Calculated properties

PBE run on LiZrSi (space group Pnma, No. 62) finished: volume = 16 Å3/atom
r2SCAN run on Rb₅TlO₄ (space group P2₁/m, No. 11) finished: volume = 22 Å3/atom